Computed values

Compound  System  Functional  Remark  Result
atomic C adlayer on the Al/Cu-terminated θ-CuAl2(101) surface  A = 1.41 nm²  optB88-vdW//rev-vdW-DF2  not checked against measurements; the surface itself rearranges  E_f per adsorbate at 0.7 nm⁻² (average, referenced to CH4(g) and H2(g)) 2.12 eV
adlayer of NH on the Al-terminated (110) surface of D0₂₃-type ZrAl3  A = 1.47 nm²  r2SCAN+rVV10//rev-vdW-DF2  not checked against measurements; the surface itself rearranges  E_f per adsorbate at 12.2 nm⁻² (average, referenced to NH3(g) and H2(g)) -0.90 eV; E_f per adsorbate at 14.3 nm⁻² (average, referenced to NH3(g) and H2(g)) -0.79 eV
SiF adlayer on the Ir(100) surface  A = 1.19 nm²  r2SCAN+rVV10//rev-vdW-DF2  at best metastable in rev-vdW-DF2; a forced packing, past saturation  ΔE_f per adsorbate at θ = 14.3 nm⁻² (ref. HF(g), SiH4(g), H2(g)) -2.90 eV
(110) facet of RuAl, Al/Ru-terminated, with adsorbed Al(CH3)  A = 1.01 nm²  rev-vdW-DF2  not checked against measurements  adlayer formation energy per adsorbate at 1.0/nm², with bulk Al, gaseous CH4 and gaseous H2 as reference states -0.94 eV; adlayer formation energy per adsorbate at 6.9/nm², with bulk Al, gaseous CH4 and gaseous H2 as reference states -1.25 eV; adlayer formation energy per adsorbate at 7.9/nm², with bulk Al, gaseous CH4 and gaseous H2 as reference states -1.27 eV; adlayer formation energy per adsorbate at 8.9/nm², with bulk Al, gaseous CH4 and gaseous H2 as reference states -1.02 eV; adlayer formation energy per adsorbate at 9.9/nm², with bulk Al, gaseous CH4 and gaseous H2 as reference states -0.84 eV
an adlayer of CN on Al-terminated Ni2Al3(10-11)  1.21 nm² cell  RPBE//rev-vdW-DF2  not checked against measurements; the surface itself rearranges; may be far too high, as forms that rebuild the surface were set aside  ΔE_f per adsorbate at θ = 10.8 nm⁻² (ref. CH4(g), NH3(g), H2(g)) 3.14 eV
an adlayer of CH on Al/Cu-terminated η2-CuAl(001) (axes b < c < a)  1.23 nm² cell  RPBE//rev-vdW-DF2  not checked against measurements  E_f per adsorbate at 0.8 nm⁻² (average, referenced to CH4(g) and H2(g)) 1.68 eV; E_f per adsorbate at 4.1 nm⁻² (average, referenced to CH4(g) and H2(g)) 1.72 eV
CHC adlayer on the Rh(100) surface  A = 1.16 nm²  optB88-vdW//rev-vdW-DF2  -  E_f per adsorbate at 0.9 nm⁻² (average, referenced to CH4(g) and H2(g)) 1.88 eV; E_f per adsorbate at 3.4 nm⁻² (average, referenced to CH4(g) and H2(g)) 1.92 eV; E_f per adsorbate at 5.2 nm⁻² (average, referenced to CH4(g) and H2(g)) 1.99 eV; E_f per adsorbate at 6.9 nm⁻² (average, referenced to CH4(g) and H2(g)) 2.06 eV; E_f per adsorbate at 7.7 nm⁻² (average, referenced to CH4(g) and H2(g)) 2.36 eV; E_f per adsorbate at 8.6 nm⁻² (average, referenced to CH4(g) and H2(g)) 2.64 eV
an adlayer of TiCp on Si/Ti-terminated Ti5Si3(0001)  1.44 nm² cell  rev-vdW-DF2  not checked against measurements; the program warned about an electronic state  adlayer formation energy per adsorbate at 0.7/nm², with bulk Ti, gaseous CH4 and gaseous H2 as reference states 3.22 eV; adlayer formation energy per adsorbate at 1.4/nm², with bulk Ti, gaseous CH4 and gaseous H2 as reference states 3.22 eV; adlayer formation energy per adsorbate at 2.8/nm², with bulk Ti, gaseous CH4 and gaseous H2 as reference states 3.31 eV